* C2Sb3Sc7 in Cmmm: DFT (r2SCAN) volume 19.5 Å3/atom